Calculated properties

According to r2SCAN, 1T-PdSe2 in P-3m1 (-2.4% uniaxial strain along [0001]) has an average DOS within approximately ±0.2 eV of the Fermi level of 0.374 states/eV per atom, an average vF of 5.243 10⁵ m/s, an energy relative to the unstrained structure of 1.291 meV/atom and a uniaxial tensile stress (negative in compression) of -0.841 GPa.